According to DFT (PBEsol), tetragonal Pt2Si (+0.75% uniaxial strain along [100]) has an electron-phonon coupling strength λ of 0.267 and an electron MFP at 300 K of 35.60 nm.